DFT results

Formula  Symmetry  System  Method  Remark  Result  expt.
NaLiNb2O6  R3  -  GGA-PBEsol  -  harmonic mean of the directional hole effective masses 2.544 m0  -
O6ScSn2Ta  Pmm2  -  LDA  -  volume 13 Å^3/atom  -
CoFe4  Fmmm  under uniaxial strain of +2% in the [010] direction  MACE-MPA-0 (machine-learned potential)  -  volume 12 Å^3/atom  -
rock-salt GdS  -  -  GGA-PBEsol  -  volume 21 Å^3/atom  -
ordered Hf0.5Zr0.5N  P3m1  3 GPa  GGA-PBEsol  -  a 3.130 Å; lattice parameter c 21.58 Å; mass per unit volume 10.80 g/cc; mean nearest-neighbour distance 2.248 Å; shortest Hf nearest-neighbour distance 2.236 Å; distance from hafnium to the furthest atom in its first coordination sphere 2.253 Å  -
CdMgO6Sn2  R3  9 GPa  TPSS  -  calculated energy band gap 1.9 eV  -
GeMgN2  R-3m  -  GGA-PBE  -  effective mass of electrons 0.39 m0  -
lithium niobate-type GeO3Zn  -  -  TPSS  -  volume 10 Å^3/atom  -
Ca4CdLi2Zn  R-3m  -  PBE+D3  -  ΔHf -0.2 eV/atom  -
As6CrNiP2  P-31c  -  GGA-PBE  -  total magnetic moment per atom 0.0 μB per atom  -
ordered W0.5Mo0.5Se2  P-6m2  -1.2% biaxial strain parallel to (0001)  GFN1-xTB (tight binding)  without LO-TO splitting  highest phonon wavenumber at q = 0 (without LO–TO splitting) 310 cm-1  -
Cu3Au-type Ir3Ta  -  -  GGA-PBEsol  -  C44 276.8 GPa; ν_VRH 0.240; polycrystalline longitudinal sound velocity 5.548 km/s; transverse acoustic velocity vT in polycrystalline form 3.246 km/s; Debye temperature from elastic wave velocities 437.8 K  -
S4Te4VW3  P3m1  -  PBE+D3(BJ)  -  ΔHf -0.5 eV/atom  -
AlGeLa  I4_1md  -  revTPSS  doubtful  density of states N(E) averaged over approximately EF ± 0.2 eV 0.172 states/eV per atom  -
InLi  Pm-3m  -  GGA-PBEsol  -  a 3.339 Å; mass per unit volume 5.429 g/cc; mean nearest-neighbour distance 2.892 Å  InLi (Fd-3m): density 5.158 g/cm³ (single crystal, 293 K)
hexagonal FeTe  P63/mmc  +0.5% uniaxial strain along [0001]  PBE+rVV10L  -  total magnetic moment per atom 0.7 μB per atom  -
AlAsGaSb  R3m  -  GW (G₀W₀@PBE)  -  calculated lowest direct bandgap 1.174 eV  -
AlTe  -  two-dimensional structure  PET-OMat-S (machine-learned potential)  -  average in-plane Young's modulus Y2D 21.69 N/m  -
CCa2Hg2S  P-6  -  GGA-PBE  -  volume 21 Å^3/atom  -
HfZr2Ti2N5  R-3m  -  MS2  -  density of states N(E) averaged over approximately EF ± 0.2 eV 0.345 states/eV per atom  -
AlBr2Cl2Cu  Cm  under uniaxial strain of -1% in the [010] direction  LDA  -  E(ε) − E(0) 0.582 meV atom⁻¹; axial stress under uniaxial loading (tensile positive) -0.852 GPa  -
O5SbTa  Cmcm  -  r²SCAN  -  calculated lowest direct bandgap 1.307 eV  -
Mo  P63/mmc  -  MACE-MPA-0 (machine-learned potential)  without LO-TO splitting  highest phonon wavenumber at q = 0 (without LO–TO splitting) 218 cm-1  -
ordered In0.5Al0.5N  P3m1  -0.5% biaxial strain parallel to (0001)  GGA-PBEsol  -  volume 13 Å^3/atom  -
AlB4Nb  Pmmm  -1.2% biaxial strain parallel to (100)  LDA  -  calculated energy band gap 0.0 eV  -
TaTe4  P4/mcc  -  r²SCAN  -  ΔHf -0.3 eV/atom  -
Pb3Sb8Si3  Pm  -  GGA-PBE  -  density of states N(E) averaged over approximately EF ± 0.4 eV 0.400 states/eV per atom  -
CaLi4Sn2Zn  R-3m  -  MACE-MPA-0 (machine-learned potential)  -  GH 10.17 GPa; aggregate Young's modulus Y (VRH) 27.14 GPa; C11 64.47 GPa; C12 10.51 GPa; C13 9.92 GPa; C33 55.50 GPa  -
SnGe2Te3  P4/mmm  -  r²SCAN  -  a 4.331 Å; lattice parameter c 18.33 Å; mass per unit volume 6.247 g/cc; mean nearest-neighbour distance 3.009 Å; shortest Sn nearest-neighbour distance 3.063 Å; distance from tin to the furthest atom in its first coordination sphere 3.128 Å  -
ordered AgCl0.8Br0.2  I4/mmm  -  GGA-PBE  -  volume 23 Å^3/atom  -
GeN4Si2  Pm  1.5 GPa  GGA-PBEsol  -  a 7.739 Å; cell length b 2.961 Å; lattice parameter c 7.748 Å; mass per unit volume 3.983 g/cc; mean nearest-neighbour distance 1.751 Å; shortest Si nearest-neighbour distance 1.719 Å  -
Ba2IrO4  I4/mmm  under uniaxial strain of -1.5% in the [100] direction  MACE-MPA-0 (machine-learned potential)  without LO-TO splitting  highest phonon wavenumber at q = 0 (without LO–TO splitting) 542 cm-1  -